First-principles data

r²SCAN predicts that Zn incorporated on the Co sublattice (site 1 of 4) in SnCo8Sc3 [P3m1, No. 156] (1 in 24) has an electronic DOS in a window of about ±0.4 eV centered on the Fermi energy of 0.818 states/eV per atom, an electron spin polarization in an energy window around E_F of -53.14 %, a cell spin magnetic moment of 31.94 μB and a largest on-site spin moment of 1.820 μB.